Crystal, Symmetry, System, Method, N(E) within ~0.4 eV of EF [states/eV per atom], Degree of spin polarisation around EF [%], M_tot per cell [Bohr magnetons], Largest on-site spin moment [Bohr magnetons]
TiMoS4, "P-6m2, no. 187", "vanadium on the Ti site, 1 in 4", rev-vdW-DF2, 0.287, 27.02, 1.293, 0.687